DFT results

Task: estimate the r2SCAN+rVV10 result for a C atom (bonded to H, 2 C and Y; one of 12 alike) of intact adsorbed Y(MeCp)3 on hydroxylated α-cristobalite SiO₂(101) (single silanols, 4.9 OH/nm²) (coverage 0.61 per nm²).
Answer: bond length C-H 1.08 Å, shortest bond length C-C 1.41 Å, longest bond length C-C 1.42 Å, bond length C-Y 2.68 Å and height above the adsorbate-free surface's top heavy atom 3.4 Å